Calculated properties

We ran hybrid DFT (HSE06) on Co1 N2 S2 Si2 (space group C2/m) (pressurized to 2 GPa) and found that its net magnetization is 0.1 Bohr magnetons per atom.
We ran mBEEF on Cr1 Se1 Te1 (space group P3m1) and found that its net magnetization is 0.8 Bohr magnetons per atom.
We ran DFT (LDA) on Al2 Cu1 Mo1 (space group P4/mmm) and found that its net magnetization is 0.0 Bohr magnetons per atom.
When Ni1 V1 (space group Pm-3m) is calculated with vdW-DF2, the net magnetization is 0.6 Bohr magnetons per atom.
We ran LDA+U on Ba2ErBiO6 (space group Fm-3m) and found that its net magnetization is 0.3 Bohr magnetons per atom.
We ran r2SCAN+rVV10 on F6 Fe1 In1 (space group P-1) (under uniaxial strain of -0.5% in the [11-20] direction) and found that its net magnetization is 0.0 Bohr magnetons per atom.
When GdIr2Ga2 (space group I4/mmm) is calculated with AM05+U, the net magnetization is 1.4 Bohr magnetons per atom.
We ran DFT-PBEsol on Ru1 Si1 (space group P4/nmm) (using the PtSi cell parameters) and found that its net magnetization is 0.1 Bohr magnetons per atom.